Computed values

MoO2Cl2 adsorbed on bare bixbyite In2O3(111), coverage 0.56 per nm², reacted: split into MoO2Cl (on In and O) and Cl (on In), 1 Mo-Cl bond opened; r²SCAN+rVV10 (remark: not checked against measurements; other products may be lower); adsorption energy of the reacted state relative to the gas-phase molecule (negative if exothermic): -3.65 eV
CO on the 2×1 Ge(100) surface, each dimer half OH- and half H-terminated, with the OH ends all on one side of the row, coverage 0.78 per nm², reacted: CHO2 (with OH from the surface, on Ge); rev-vdW-DF2//r²SCAN+rVV10 (remark: not checked against measurements; other products may be lower); adsorption energy of the reacted state relative to the gas-phase molecule (negative if exothermic): -1.13 eV
GeCl$_4$ adsorbate on dimerized Si$_{0.5}$Ge$_{0.5}$(100), 2×1 reconstruction, every dimer atom carrying exactly one H, coverage 0.82 per nm², reacted: split into GeCl3 (on Ge) and Cl (on Si), 1 Ge-Cl bond opened; rev-vdW-DF2//r²SCAN+rVV10 (remark: not checked against measurements; one random arrangement of the alloy; other products may be lower); adsorption energy of the reacted state relative to the gas-phase molecule (negative if exothermic): -1.01 eV
HBr adsorbed on bare monoclinic ZrO2(-111), coverage 0.75 per nm², reacted: split into Br (on Zr) and H (on O), 1 Br-H bond opened; RPBE-D3//r²SCAN+rVV10 (remark: not checked against measurements; other products may be lower); adsorption energy of the reacted state relative to the gas-phase molecule (negative if exothermic): -1.81 eV
AlMeCl2 adsorbed on Ir(111), with a quarter layer of O in fcc hollows (2×2), coverage 0.98 per nm², reacted: split into AlCl2 (on Ir and O) and CH3 (on O), 1 Al-C bond opened; vdW-DF2 (remark: not checked against measurements; counts from the monomer, though the vapour can be largely dimers; other products may be lower); adsorption energy of the reacted state relative to the gas-phase molecule (negative if exothermic): -2.05 eV
Si$_2$Cl$_6$ on the bare tantalum (110) surface, coverage 0.81 per nm², reacted: split into SiCl (on Ta), 5 × Cl (on Ta) and Si (on Ta), 1 Si-Si and 5 Si-Cl bonds opened; vdW-DF2 (remark: the same calculation in r2SCAN+rVV10 missed its lab check; other products may be lower); adsorption energy of the reacted state relative to the gas-phase molecule (negative if exothermic): -8.30 eV
SF$_4$ on the bare cobalt (0001) surface, coverage 1.19 per nm², reacted: split into SF2 (on Co) and 2 × F (on Co), 2 S-F bonds opened; rev-vdW-DF2 (remark: the same calculation in r2SCAN+rVV10 missed its lab check; other products may be lower); adsorption energy of the reacted state relative to the gas-phase molecule (negative if exothermic): -3.45 eV
WCl$_5$ on the bare tungsten (110) surface, coverage 0.88 per nm², reacted: split into WCl3 (on W) and 2 × Cl (on W), 2 W-Cl bonds opened; r²SCAN+rVV10 (remark: this method missed its lab check; other products may be lower); adsorption energy of the reacted state relative to the gas-phase molecule (negative if exothermic): -7.17 eV
XeF$_2$ precursor or reactant on a fluorinated hexagonal wurtzite ZnO(10-10) surface with 11.9 fluorine atoms per nm², coverage 0.75 per nm², reacted: split into XeF (on O) and F (on Zn), 1 Xe-F bond opened; ωB97M-V//r²SCAN+rVV10 (remark: not checked against measurements; the surface is metastable, as it has a lower form; other products may be lower); adsorption energy of the reacted state relative to the gas-phase molecule (negative if exothermic): -1.22 eV
AlMe2(OiPr) adsorbed on amorphous SiO2 with 4.1 OH per nm², coverage 0.69 per nm², reacted: split into AlC4H10O (on O) and CH3 (on Si), 1 Al-C bond opened; RPBE-D3//r²SCAN+rVV10 (remark: the same calculation in r2SCAN+rVV10 missed its lab check; one small patch, and a learned potential made the glass; counts from the monomer, though the vapour can be largely dimers; the surface is metastable, as it has a lower form; other products may be lower); adsorption energy of the reacted state relative to the gas-phase molecule (negative if exothermic): -2.07 eV
GeH$_4$ adsorbate on the clean (110) face of rutile-structured SnO$_2$, coverage 0.78 per nm², reacted: split into GeH3 (on O) and H (on O), 1 Ge-H bond opened; rev-vdW-DF2//r²SCAN+rVV10 (remark: not checked against measurements; electrons probably enter the slab's conduction band, so it's sensitive to the cell and method; depends on the slab's thickness; other products may be lower); adsorption energy of the reacted state relative to the gas-phase molecule (negative if exothermic): -2.74 eV
WF6 adsorbed on bare β-Si3N4(0001), coverage 0.67 per nm², reacted: split into WF4 (on N and Si) and 2 × F (on Si), 2 W-F bonds opened; ωB97M-V//r²SCAN+rVV10 (remark: not checked against measurements; the surface is metastable, as it has a lower form); adsorption energy of the reacted state relative to the gas-phase molecule (negative if exothermic): -6.76 eV